Simulation summary

ωB97M-V//ωB97X-D3(BJ) gives gaseous PH2(SiMe3) (name: (trimethylsilyl)phosphine) an E(cation//cation) − E(cation//neutral) of -0.80 eV.